DFT results

We ran PBE0-D3(BJ)//ωB97X-D3(BJ) on the initial complex formed between Al(CH₃)₂(NH₂) and NH₃ in the gas phase before protolytic cleavage to Al(CH₃)(NH₂)₂ and CH₄ (singlet) (remark: not checked against measurements) and found that its ΔH_298 with respect to the isolated reactants is -84.6 kJ mol⁻¹.
We ran rev-vdW-DF2 on the band of the antisymmetric C-H stretch of CH2 bonded to N and Ru (one mode per cell) at the reacting site after the step NMe2* → MeN=CH2* + H* (earlier: NMe2 is adsorbed alone) on clean Ru(0001) (1.0 nm² cell) (remark: not checked against measurements; the product may have lower forms) and found that its integrated IR absorption intensity per cell, polarised along the surface normal is 0.0 km/mol.
We ran r2SCAN molecular dynamics on the recoil ejection of HfBr3 from the surface of amorphous HfO₂ surface with 6.7 nm⁻² OH, modified by OH→Br replacement at 6.7 nm⁻² (kick along the outward normal to the group HfBr3 as a whole with ligands that it shared with its neighbours, which has 2 Hf-O and 1 Br-Hf bonds to the surface and whose Hf lies 2.07 Å below the highest atom, 1.19 nm² cell at 0 K, one trajectory after a recoil of 10.58 eV, the departing fragment being the kicked atoms with any ligands that hung on them, less any that have broken away) (remark: a learned potential made the glass) and found that its retarding force on the leaving fragment at 236.04 fs is 1.81 eV/Å and its retarding force on the leaving fragment at 281.03 fs is -0.08 eV/Å.
When a Mn-on-Ge substitution in rutile germanium(IV) oxide (space group P4₂/mnm) (charge 0, spin 3/2, about D2h symmetry, nucleus: Ge with 6 O at 1.87 to 1.91 Å, 3.43 Å from the atom with the most spin, mean of 4 alike) is calculated with r2SCAN on HSE06 geometries (remark: the isotropic part lacks core polarization), the ⁷³Ge isotropic HF parameter a is -0.94 MHz and the ⁷³Ge axial hyperfine parameter b (defined by A∥ = a + 2b) is -0.09 MHz.
When an ordered monolayer of the carboxylic acid C7H6O2 (R-COOH → RCOO* + H*, R = phenyl, H* on a surface anion) on bare rutile SnO₂(110) (3.11 molecules per nm², 2 per cell) is calculated with optB88-vdW on rev-vdW-DF2 geometries (remark: this kind of calculation missed its lab check; sensitive to the slab's thickness; such changes were mostly too negative), the work function shift ΔΦ on coating (vacuum-level step, excluding band bending) is -2.23 eV.
We ran TASK on C_N near the SiO₂/GaN heterointerface on the polar faces (3.9 Å into the GaN from interface 1, the Ga face, (0001), of GaN against SiO2) (remark: one site in one model; the same calculation in HSE06 missed its lab check) and found that its energy of the 0/-1 transition level relative to the valence-band edge of GaN is 0.42 eV.
We ran harmonic transition-state theory on r2SCAN+rVV10//rev-vdW-DF2 on the reaction Mo(CH2CHCH2)Cp(CO)2* → Mo(CH2CCH2)Cp(CO)2* + H* on Mo(321) precovered with 6.6 CO per nm² (1.67 nm² cell) (remark: the same calculation in rev-vdW-DF2 missed its lab check on clean surfaces' barriers; the barrier may be far too high, as the path may not begin at the reactant's lowest pose; any barrier to entering the layer is left out; may be too fast, as any rise to the separated fragments isn't counted) and found that its log10(sr) at 300 °C, with sr the reactive sticking coefficient without blocking by the layer is 0.0.
We ran r²SCAN on an O atom (bonded to 1 Ga and 2 Zn; 2.64 Å from the defect) at interstitial H (charge -1; as a hydroxyl; nearest metals Zn at 2.4 Å, Ga at 2.4 Å, Zn at 2.5 Å, Zn at 2.6 Å and Ga at 2.6 Å) in amorphous In-Ga-Zn oxide (In:Ga:Zn = 1:3:6) (remark: such values missed their lab check; a learned potential made the glass; metals trap two of the electrons, and in HSE06 such forms are almost never as stable as charge +1; includes a lasting rearrangement of the glass; the sign means little, as η is near 1) and found that its ¹⁷O C_Q is -3.40 MHz and its quadrupolar asymmetry parameter ηQ is 0.91.
When the reaction Ti(N(CH3)2)3Cp(g) + (CH3)3CNH2(g) → TiN(s) + CpH(g) + CH3C(CH2)CH3(g) + 3 CH3NCH2(g) + 5/2 H2(g) is calculated with rev-vdW-DF2 (remark: this method missed its lab check, putting depositions too far uphill), the ΔE_rxn (electronic) is 3.67 eV, the reaction free energy at 200 °C with each gas at 1 bar is -1.03 eV, the reaction free energy at 300 °C with each gas at 1 bar is -1.83 eV and the reaction free energy at 400 °C with each gas at 1 bar is -2.63 eV.
When a shorted capacitor of polar (Pca21) Hf0.5Zr0.5O2 (001) between Ni(001) electrodes (6 cation planes thick, ordered alloy, fcc Ni strained to fit the film, abrupt single-domain model, polarization counted from cubic fluorite) is calculated with r2SCAN+rVV10 (remark: not checked against measurements), the bulk value of the average out-of-plane cation–anion polar shift is 0.29 angstrom.
We ran LAK with a full core hole on r2SCAN geometries on an O atom (neighbours Zn at 1.97 Å (which has 4 O), Zn at 1.99 Å (4 O), In at 2.11 Å (5 O), In at 2.23 Å (6 O)) in amorphous oxide of In and Zn in the atomic ratio 1:2 (defect-free, quenched sample 6, 1 eV broadening, energy scale calibrated to ZnO's measured peak) (remark: such values missed their lab check; a learned potential made the glass) and found that its O K-edge absorption onset at a cross section of 0.25 Mb is 531.80 eV, its O K-edge XAS intensity-weighted average energy (IWAE, 528–548 eV) is 538.42 eV, its O K-edge NEXAFS peak position (1st of 4) is 533.4 eV, its O K-edge absorption peak energy (2nd of 4 peaks) is 535.0 eV, its energy position of peak 3 of 4 in the O K-edge absorption spectrum is 537.7 eV and its oxygen K-edge absorption peak energy (4th of 4 peaks) is 545.0 eV.
When the aqueous half-reaction [TiOCl3(OH)]²⁻ + H2O + H⁺ + e⁻ ⇌ [TiCl3(OH)2(H2O)]²⁻ is calculated with r2SCAN-D4/SMD//B3LYP-D4 with no outer waters (remark: the same calculation in ωB97M-V/SMD missed its lab check; the method's mean absolute error on like measurements is 0.26 V), the standard reduction potential vs. SHE is -0.78 V.
We ran HSE06 on r2SCAN geometries on Ga-site Na at an a-type TED in gallium mononitride (GaN) (space group P6₃mc) (Burgers vector 1/3⟨11-20⟩, line along [0001], glide plane (1-100), core structure: 8 ring, one defect per 10.4 Å of line) (remark: the same calculation in r2SCAN missed its lab check in Si; the clean core has a lower form, which was corrected for; the core shifts or is rebuilt, so it depends on the defects' spacing) and found that its binding energy to the dislocation (positive = attractive) for a mid-gap Fermi level, charge state -1 at the core and -2 in the bulk is 2.67 eV, its defect–dislocation binding energy for q = 0, positive for attraction is 3.43 eV, its defect–dislocation binding energy for q = -1, positive for attraction is 3.20 eV and its defect–dislocation binding energy for q = -2, positive for attraction is 2.29 eV.
We ran PBEsol at r2SCAN's lattice on C on Si's site next to a vacancy of Si in zinc-blende SiGe (space group F-43m) (an ordered alloy, charge +1, Cs symmetry, local vibrational mode: the 3rd highest of 3) (remark: the cell may be too small; may depend on the cell's size and k-points) and found that its harmonic frequency ω is 482 cm⁻¹.
We ran r²SCAN on La_i in amorphous Ni₅₀Zr₅₀ (relaxed from the largest voids, mean over sites) (remark: a learned potential made the glass) and found that its Bader effective charge of La at the easiest hop's saddle, positive for electron loss is 0.65 e, its VB(La) at the TS of the lowest-Ea hop is 22.4 Å³, its magnetic moment of La at the saddle point of the jump with the lowest migration barrier is 0 Bohr magnetons and its dNN(La) at the saddle point of the lowest-barrier hop is 2.58 angstrom.
When the gas-phase abstraction Ti(CH3)2Cp2 + O → Ti(CH2)(CH3)Cp2 + OH is calculated with r2SCAN-D4//ωB97X-D3(BJ) (remark: the same calculation in ωB97M-V missed its lab check on transition metals' reaction enthalpies), the ΔH_rxn at 298 K is -49.8 kJ mol⁻¹.
We ran r²SCAN on oxygen vacancy near the a-Al₂O₃/a-SiO₂ interface (0.9 Å into the amorphous SiO2 from interface 1, total charge 0, reaction: Si-Si + HF → Si-F + H-Si) (remark: one path at one site in one model; only H's modes are counted; not checked against measurements) and found that its ZPE correction to the forward barrier (H) is -0.144 eV, its zero-point vibrational energy (ZPVE) correction to the forward barrier height, deuterium case is -0.102 eV, its zero-point energy correction to the reverse barrier for hydrogen is -0.105 eV, its ΔE_ZPE,rev (D) is -0.074 eV, its ZPE correction to the reaction energy (H) is -0.039 eV and its ΔE_ZPE (reaction, D) is -0.027 eV.
We ran r²SCAN on a vacant O site complexed with a H interstitial in alpha-tin(II) oxide (charge +1, Cs but nearly D2d symmetry, local vibrational mode: the 3rd highest of 3) (remark: its lab check passed, but had no case like this; the H fills the vacancy; less sure, as it changed much in a smaller cell; may lie within the host's longitudinal optical band) and found that its harmonic frequency ω is 549 cm⁻¹.
When an O atom (bonded to 4 In; 3.75 Å from the defect) at an O vacancy (charge 0; the missing O was bonded to 2 In and 2 Zn; nearest metals Zn at 1.7 Å, In at 1.8 Å, In at 2.1 Å, Zn at 2.3 Å and Zn at 3.0 Å) in amorphous oxide of In and Zn in the atomic ratio 1:1 is calculated with LAK on r2SCAN geometries (remark: such values missed their lab check; a learned potential made the glass), the ¹⁷O C_Q is 1.90 MHz.
When the band of the rock of NH2 bonded to Si (mixed with the Si-N stretch of NH2 bonded to Si; motion of the slab's own bonds; the lower in wavenumber of 2 such; one mode per cell) at the reacting site after the step N-H* + HfBr4 → N-HfBr3* + HBr on β-phase Si₃N₄ (0001) surface with areal densities of 6.0 NH₂/nm² and 6.0 NH/nm² (1.5 nm² cell) is calculated with r2SCAN+rVV10 (remark: the product may have lower forms; less sure, as it couples to atoms that were held), the portion of the band attributable to the stated motion is 50 %.
When the aqueous cleavage of the Si-Si bond of SiF-Si at a corner of a ten-atom cage cut from silicon and capped with H, as on a (111) face (a cluster model of silicon) by acid hydrolysis with H3O⁺ (3 further explicit waters, etchant at 1 mol/L, associative path) is calculated with PBE0-D3(BJ)/SMD//B3LYP-D4 (remark: this method missed its lab check; rough, as its top isn't a saddle; a lower path may exist; probably too high, as the hydronium must stay beside the bond), the free energy of activation ΔG_act (25 °C, max. rise from reactants or any prior minimum) is 165.9 kJ mol⁻¹ and the log10 of the per-bond transition state theory rate in s⁻¹ at 25 °C in 1 M etchant is -16.3.
We ran PBEsol on a single Ru adatom on a bare TiO₂ anatase (101) slab (remark: the same calculation in r2SCAN+rVV10 missed its lab check on barriers; it lies within the top layers, so is no ordinary adatom; assumes that the spin changes freely along the path) and found that its activation energy for adatom hopping along the easiest direction is 1.735 eV and its hopping diffusion barrier along the second easiest direction is 2.290 eV.
When a Si-on-Ga substitution complexed with a vacant Ga site in gallium monophosphide (GaP) (charge -1, spin 1/2, about C1 symmetry, nucleus: Si with 4 P at 2.22 to 2.30 Å, part of the defect, 4.54 Å from the atom with the most spin) is calculated with r2SCAN on HSE06 geometries (remark: the isotropic part lacks core polarization), the isotropic part of the ²⁹Si hyperfine tensor is 2.26 MHz and the ²⁹Si anisotropic hyperfine parameter b (with A∥ = a + 2b) is -0.19 MHz.
We ran LAK on r2SCAN geometries on an In atom (bonded to 6 O at 2.09 to 2.44 Å) in amorphous In-Zn oxide (In:Zn = 1:5) (defect-free, quenched sample 6) (remark: such values missed their lab check, which had only other elements; a learned potential made the glass) and found that its C_Q (e²qQ/h) of ¹¹⁵In is 155 MHz.